Q: What does r2SCAN with HSE06's shift give for a-SiO2-B2O3-Y2O3 (25.7 mol% B2O3 and 21.3 mol% Y2O3, balance SiO2) (remark: a learned potential made the glass)?
A: The calculated band gap energy by the Tauc method is 6.57 eV and the refractive index at 633 nm is 1.669.

Q: What does r2SCAN with HSE06's shift give for a-TiO2-La2O3 (29 mol% La2O3, balance TiO2) (remark: a learned potential made the glass)?
A: The calculated band gap energy by the Tauc method is 4.45 eV and the refractive index at 633 nm is 2.187.

Q: What does r2SCAN with HSE06's shift give for a-Sb0.4Se0.3S0.3 (remark: a learned potential made the glass; this method failed a lab check: Tauc gap, between like materials)?
A: The calculated band gap energy by the Tauc method is 1.59 eV.

Task: estimate the r2SCAN with HSE06's shift result for a-Al0.76Lu0.16Zr0.08O1.54 (remark: a learned potential made the glass).
Answer: calculated band gap energy by the Tauc method 5.56 eV and refractive index at 633 nm 1.774

Task: estimate the r2SCAN with HSE06's shift result for amorphous Sc2O3-doped HfO2 (23.5 mol% Sc2O3) (remark: a learned potential made the glass).
Answer: calculated band gap energy by the Tauc method 5.41 eV and refractive index at 633 nm 2.108

Q: What does r2SCAN with HSE06's shift give for a-ZrO2-HfO2-Y2O3 (30 mol% HfO2 and 11.1 mol% Y2O3, balance ZrO2) (remark: a learned potential made the glass)?
A: The calculated band gap energy by the Tauc method is 5.25 eV and the refractive index at 633 nm is 2.127.

Task: estimate the r2SCAN with HSE06's shift result for a-Ge33S12Se34Te21 (remark: a learned potential made the glass; this method failed a lab check: Tauc gap, between like materials).
Answer: calculated band gap energy by the Tauc method 1.10 eV

Task: estimate the r2SCAN with HSE06's shift result for a-HfO2-TiO2-Lu2O3-Sc2O3 (27.1 mol% TiO2, 8.5 mol% Lu2O3 and 4.5 mol% Sc2O3, balance HfO2) (remark: a learned potential made the glass).
Answer: calculated band gap energy by the Tauc method 4.50 eV and refractive index at 633 nm 2.139

Task: estimate the r2SCAN with HSE06's shift result for a-Ta2O5-HfO2 (47.1 mol% Ta2O5, balance HfO2) (remark: a learned potential made the glass).
Answer: calculated band gap energy by the Tauc method 4.79 eV and refractive index at 633 nm 2.056

Q: What does r2SCAN with HSE06's shift give for a-Ti0.46Hf0.27Zr0.27O2 (remark: a learned potential made the glass)?
A: The calculated band gap energy by the Tauc method is 4.15 eV and the refractive index at 633 nm is 2.279.

Task: estimate the r2SCAN with HSE06's shift result for a-Si0.8Ca0.2OxNy (N/(N+O) = 0.37) (remark: a learned potential made the glass).
Answer: calculated band gap energy by the Tauc method 5.39 eV and refractive index at 633 nm 1.735

Q: What does r2SCAN with HSE06's shift give for amorphous Al oxynitride with 11% N (remark: a learned potential made the glass)?
A: The calculated band gap energy by the Tauc method is 4.96 eV and the refractive index at 633 nm is 1.729.

Task: estimate the r2SCAN with HSE06's shift result for amorphous Si63Ba37 oxide (remark: a learned potential made the glass).
Answer: calculated band gap energy by the Tauc method 6.13 eV and refractive index at 633 nm 1.631

Q: What does r2SCAN with HSE06's shift give for a-Si0.76Al0.24O1.88 (remark: a learned potential made the glass)?
A: The calculated band gap energy by the Tauc method is 6.70 eV and the refractive index at 633 nm is 1.479.

Task: estimate the r2SCAN with HSE06's shift result for amorphous Ge20In20Te60 (remark: a learned potential made the glass; this method failed a lab check: Tauc gap, between like materials).
Answer: calculated band gap energy by the Tauc method 0.630 eV

Q: What does r2SCAN with HSE06's shift give for a-Hf0.65Si0.35O2 (remark: a learned potential made the glass)?
A: The calculated band gap energy by the Tauc method is 5.75 eV and the refractive index at 633 nm is 1.873.

Task: estimate the r2SCAN with HSE06's shift result for a-Y2O3-TiO2 (42.5 mol% TiO2, balance Y2O3) (remark: a learned potential made the glass).
Answer: calculated band gap energy by the Tauc method 4.53 eV and refractive index at 633 nm 2.107

Q: What does r2SCAN with HSE06's shift give for a-La0.3Y0.28Zr0.23Sr0.19OxNy (N/(N+O) = 0.29) (remark: a learned potential made the glass)?
A: The calculated band gap energy by the Tauc method is 3.25 eV and the refractive index at 633 nm is 2.233.

Task: estimate the r2SCAN with HSE06's shift result for a-Ge0.2Si0.5Te0.3 (remark: a learned potential made the glass; this method failed a lab check: Tauc gap, between like materials).
Answer: calculated band gap energy by the Tauc method 0.805 eV

Task: estimate the r2SCAN with HSE06's shift result for a-Nb2O5-Ta2O5-TiO2 (19.6 mol% Ta2O5 and 13.1 mol% TiO2, balance Nb2O5) (remark: a learned potential made the glass).
Answer: calculated band gap energy by the Tauc method 4.13 eV and refractive index at 633 nm 2.191

Task: estimate the r2SCAN with HSE06's shift result for amorphous Ge17As8Se75 (remark: a learned potential made the glass; this method failed a lab check: Tauc gap, between like materials).
Answer: calculated band gap energy by the Tauc method 1.71 eV

Q: What does r2SCAN with HSE06's shift give for a-Si0.95K0.05O1.925 (remark: a learned potential made the glass)?
A: The calculated band gap energy by the Tauc method is 7.82 eV and the refractive index at 633 nm is 1.452.

Task: estimate the r2SCAN with HSE06's shift result for a-Hf0.55Ti0.2Si0.17Zr0.08O2 (remark: a learned potential made the glass).
Answer: calculated band gap energy by the Tauc method 4.31 eV and refractive index at 633 nm 2.068

Q: What does r2SCAN with HSE06's shift give for a-HfO2-MgO-La2O3-SrO (20.5 mol% MgO, 15.1 mol% SrO and 8.1 mol% La2O3, balance HfO2) (remark: a learned potential made the glass)?
A: The calculated band gap energy by the Tauc method is 5.56 eV and the refractive index at 633 nm is 1.979.

Task: estimate the r2SCAN with HSE06's shift result for a-Hf0.7La0.23Al0.07OxNy (N/(N+O) = 0.43) (remark: a learned potential made the glass).
Answer: calculated band gap energy by the Tauc method 3.28 eV and refractive index at 633 nm 2.356

Task: estimate the r2SCAN with HSE06's shift result for amorphous Ta64Lu36 oxide (remark: a learned potential made the glass).
Answer: calculated band gap energy by the Tauc method 4.85 eV and refractive index at 633 nm 2.029

Q: What does r2SCAN with HSE06's shift give for a-Al2O3-Ta2O5-La2O3 (32 mol% Ta2O5 and 12 mol% La2O3, balance Al2O3) (remark: a learned potential made the glass)?
A: The calculated band gap energy by the Tauc method is 5.10 eV and the refractive index at 633 nm is 1.900.

Task: estimate the r2SCAN with HSE06's shift result for amorphous La30Hf26Ta22Y22 oxide (remark: a learned potential made the glass).
Answer: calculated band gap energy by the Tauc method 5.14 eV and refractive index at 633 nm 2.055

Q: What does r2SCAN with HSE06's shift give for amorphous Si70Zr23Ca7 oxide (remark: a learned potential made the glass)?
A: The calculated band gap energy by the Tauc method is 5.92 eV and the refractive index at 633 nm is 1.641.

Task: estimate the r2SCAN with HSE06's shift result for a-HfO2-ZrO2-Sc2O3-Y2O3 (17.9 mol% ZrO2, 7.8 mol% Sc2O3 and 3.9 mol% Y2O3, balance HfO2) (remark: a learned potential made the glass).
Answer: calculated band gap energy by the Tauc method 5.31 eV and refractive index at 633 nm 2.120

Q: What does r2SCAN with HSE06's shift give for amorphous TiO2/La2O3-doped HfO2 (12.9 mol% TiO2 and 7.5 mol% La2O3) (remark: a learned potential made the glass)?
A: The calculated band gap energy by the Tauc method is 4.45 eV and the refractive index at 633 nm is 2.105.

Task: estimate the r2SCAN with HSE06's shift result for a-As9Si33Te58 (remark: a learned potential made the glass; this method failed a lab check: Tauc gap, between like materials).
Answer: calculated band gap energy by the Tauc method 1.13 eV